Computed values

SrZn2O3 [Pmn21] by r2SCAN → static dielectric constant 11
β-strontium orthosilicate by r2SCAN → static dielectric constant 12
Cs2Hg3I8 [Cm] by r2SCAN+rVV10 → static dielectric constant 9
scandium aluminate perovskite [Pnma] by r2SCAN → static dielectric constant 18